With PET-OMAD-S+D3(BJ) (machine-learned potential), we obtain for ordered InTe0.5Se0.5 [R3m] a lowest Γ-point phonon frequency excluding acoustic modes (imaginary reported as negative) of 22.46 cm⁻¹. Calculations on AgCu2Al3O6 [C2/m] with PBEsol yield a lowest Γ-point phonon frequency excluding acoustic modes (imaginary reported as negative) of 77.38 cm⁻¹. Calculations on Mg2SnBr6 [C2/m] with PBE+D3(BJ) yield a lowest Γ-point phonon frequency excluding acoustic modes (imaginary reported as negative) of 29.09 cm⁻¹. Calculations on MgGeO3 [C2/m] with MACE-MPA-0 (machine-learned potential) yield a lowest Γ-point phonon frequency excluding acoustic modes (imaginary reported as negative) of 88.20 cm⁻¹. Calculations on Bi2Sb2SeTe5 [C2/m] with PET-MAD-S 1.6+D3(BJ) (machine-learned potential) yield a lowest Γ-point phonon frequency excluding acoustic modes (imaginary reported as negative) of 37.47 cm⁻¹. Calculations on Sn2GeSi [R3m] with PBEsol yield a lowest Γ-point phonon frequency excluding acoustic modes (imaginary reported as negative) of 45.43 cm⁻¹. Calculations on PbZnS2 [R3m] with PET-MAD-S 1.6 (machine-learned potential) yield a lowest Γ-point phonon frequency excluding acoustic modes (imaginary reported as negative) of 41.47 cm⁻¹. Calculations on In5GaSe6 [Cm] with PET-MAD-S 1.6+D3(BJ) (machine-learned potential) yield a lowest Γ-point phonon frequency excluding acoustic modes (imaginary reported as negative) of 38.59 cm⁻¹. With MACE-MPA-0 (machine-learned potential), we obtain for FeCo2Ni3 [P4mm] a lowest Γ-point phonon frequency excluding acoustic modes (imaginary reported as negative) of 101.4 cm⁻¹. Calculations on ordered GaAs0.2Sb0.8 [Cm] with PET-OMat-S (machine-learned potential) yield a lowest Γ-point phonon frequency excluding acoustic modes (imaginary reported as negative) of 49.67 cm⁻¹. With PET-OMAD-S (machine-learned potential), we obtain for Al2CS [R3m] a lowest Γ-point phonon frequency excluding acoustic modes (imaginary reported as negative) of 147.1 cm⁻¹. With r²SCAN, we obtain for Al3PAs2 [P3m1] a lowest Γ-point phonon frequency excluding acoustic modes (imaginary reported as negative) of 73.01 cm⁻¹. Calculations on WGeSi [I4mm] with PBEsol yield a lowest Γ-point phonon frequency excluding acoustic modes (imaginary reported as negative) of 186.6 cm⁻¹. With PET-OMAD-S (machine-learned potential), we obtain for In3PAs2 [Imm2] a lowest Γ-point phonon frequency excluding acoustic modes (imaginary reported as negative) of 52.27 cm⁻¹. With MACE-MPA-0+D3(BJ) (machine-learned potential), we obtain for W3S4Se2 [Cm] a lowest Γ-point phonon frequency excluding acoustic modes (imaginary reported as negative) of 82.30 cm⁻¹. With SevenNet-l3i5 (machine-learned potential), we obtain for CoAg2Cu [Ama2] a lowest Γ-point phonon frequency excluding acoustic modes (imaginary reported as negative) of -59.95 cm⁻¹. With MACE-MPA-0+D3(BJ) (machine-learned potential), we obtain for Sb2SSeTe [R3m] a lowest Γ-point phonon frequency excluding acoustic modes (imaginary reported as negative) of 61.11 cm⁻¹. Calculations on YNbO4 [P21] with r²SCAN yield a lowest Γ-point phonon frequency excluding acoustic modes (imaginary reported as negative) of 100.2 cm⁻¹. Calculations on Fe4B3 [C2/c] with PET-OMat-S (machine-learned potential) yield a lowest Γ-point phonon frequency excluding acoustic modes (imaginary reported as negative) of 156.1 cm⁻¹. With LDA, we obtain for SnBiSbTe4 [P21/m] a lowest Γ-point phonon frequency excluding acoustic modes (imaginary reported as negative) of 35.17 cm⁻¹. With PET-OMat-S (machine-learned potential), we obtain for ZrPtGe2 [Pmn21] a lowest Γ-point phonon frequency excluding acoustic modes (imaginary reported as negative) of 58.18 cm⁻¹. With SevenNet-0 (machine-learned potential), we obtain for CrNb2CN2 [Imm2] a lowest Γ-point phonon frequency excluding acoustic modes (imaginary reported as negative) of 69.23 cm⁻¹. With PET-OMAD-S+D3(BJ) (machine-learned potential), we obtain for BiSbSe3 [R3m] a lowest Γ-point phonon frequency excluding acoustic modes (imaginary reported as negative) of 52.28 cm⁻¹. Calculations on NbMo2 [Fmmm] with SevenNet-0 (machine-learned potential) yield a lowest Γ-point phonon frequency excluding acoustic modes (imaginary reported as negative) of 80.47 cm⁻¹. Calculations on Ag2CuIn [P3m1] with PBEsol yield a lowest Γ-point phonon frequency excluding acoustic modes (imaginary reported as negative) of 54.80 cm⁻¹. With PBE, we obtain for K2Sn2AsSb [P3m1] a lowest Γ-point phonon frequency excluding acoustic modes (imaginary reported as negative) of 30.54 cm⁻¹. With PET-MAD-S 1.6+D3(BJ) (machine-learned potential), we obtain for Al5PAs3Sb [Imm2] a lowest Γ-point phonon frequency excluding acoustic modes (imaginary reported as negative) of 63.00 cm⁻¹. With PBEsol, we obtain for ordered Sc0.8In0.2N [C2/m] a lowest Γ-point phonon frequency excluding acoustic modes (imaginary reported as negative) of 127.6 cm⁻¹. With PET-OMat-S+D3(BJ) (machine-learned potential), we obtain for InGa5Se6 [Cm] a lowest Γ-point phonon frequency excluding acoustic modes (imaginary reported as negative) of 47.42 cm⁻¹. Calculations on IrCo4 [C2/m] with PET-OMat-S (machine-learned potential) yield a lowest Γ-point phonon frequency excluding acoustic modes (imaginary reported as negative) of 126.0 cm⁻¹. Calculations on NiPb3P4 [I-42m] with MACE-MPA-0 (machine-learned potential) yield a lowest Γ-point phonon frequency excluding acoustic modes (imaginary reported as negative) of 41.49 cm⁻¹. Calculations on InGaSbBi [R3m] with LDA yield a lowest Γ-point phonon frequency excluding acoustic modes (imaginary reported as negative) of 30.49 cm⁻¹.